Calculated properties

[r²SCAN] Y2Pt4InGe3 in C222, Sn substituting for Ge (8-fold site), 1 in 9: D(E) averaged from about 0.4 eV below to about 0.4 eV above EF = 0.471 states/eV per atom
[GGA-PBEsol] orthorhombic CrIr3Ru2 in Amm2: D(E) averaged from about 0.4 eV below to about 0.4 eV above EF = 0.779 states/eV per atom, mixing energy relative to CrRu5 and CrIr5 in the Amm2 structure = -88.83 meV/atom
[r2SCAN+rVV10] monoclinic NiNb2S6 in C2/m, neutral interstitial S, simulation box of 27 atoms: D(E) averaged from about 0.4 eV below to about 0.4 eV above EF = 0.205 states/eV per atom
[r²SCAN] tetragonal RhCo3Al4 in P4/mmm, Ni replacing Rh, sublattice concentration 1/4 (remark: doubtful): D(E) averaged from about 0.4 eV below to about 0.4 eV above EF = 0.299 states/eV per atom, spin polarisation in the vicinity of the Fermi level = 22.34 %, total spin magnetic moment of the cell = 1.317 μB, largest single-site spin moment (m_max) = 0.624 μB
[r2SCAN+rVV10] monoclinic Mn2Fe5Ni3 in P2/m, neutral Ni on the Mn site, simulation box of 40 atoms: D(E) averaged from about 0.4 eV below to about 0.4 eV above EF = 0.651 states/eV per atom, spin polarisation in the vicinity of the Fermi level = -54.36 %, total spin magnetic moment of the cell = 91.44 μB, largest single-site spin moment (m_max) = 3.547 μB
[r2SCAN+rVV10] trigonal Ta2VMoC2 in P3m1, Mn replacing vanadium, sublattice concentration 1/4 (remark: doubtful: the average over energy may be far from the value at the Fermi level itself, and can even change the other way): D(E) averaged from about 0.4 eV below to about 0.4 eV above EF = 0.447 states/eV per atom
[r²SCAN] monoclinic MgAgF4 in P2_1/c: D(E) averaged from about 0.4 eV below to about 0.4 eV above EF = 0.301 states/eV per atom
[vdW-DF3-opt2] tetragonal ZnNi2Se4 in I4_1/amd: D(E) averaged from about 0.4 eV below to about 0.4 eV above EF = 0.618 states/eV per atom
[HSE] trigonal Zr6VSb2 in P31m, neutral H in an interstitial position, simulation box of 27 atoms: D(E) averaged from about 0.4 eV below to about 0.4 eV above EF = 0.619 states/eV per atom
[r2SCAN+SOC] cubic HfRu3C in Pm-3m, neutral Ru monovacancy, simulation box of 40 atoms: D(E) averaged from about 0.4 eV below to about 0.4 eV above EF = 0.335 states/eV per atom
[GGA-PBEsol] monoclinic titanium disilicide (TiSi2) in C2/c, Be replacing Si (12-fold site), sublattice concentration 1/20: D(E) averaged from about 0.4 eV below to about 0.4 eV above EF = 0.263 states/eV per atom
[rVV10] trigonal Hf4TaSe10 in P-3m1: D(E) averaged from about 0.4 eV below to about 0.4 eV above EF = 0.242 states/eV per atom